Calculated properties

1. rutile (TiO2), Au-for-Ti substitution, total spin moment of 1 μB in the -2 charge state and 0 μB in the -3 charge state, with a metastable structure in the -2 charge state: r²SCAN (remark: depends on the cell's size; a lower state was found; such energies were too low in their lab check) vertical electron photoionization energy of the defect in charge state -3 1.12 eV
2. ZrHfO4 (Pc, No. 7), N in an interstitial position, total spin moment of 0 μB in the +5 charge state and 1 μB in the +4 charge state, with a metastable structure in the +4 charge state: HSE (remark: one charge is never the lowest (negative U); an unsure charge correction; a lower structure may be missing; the host also self-traps holes; such energies were too low in their lab check) vertical optical transition energy for hole ionization at q = +5 5.08 eV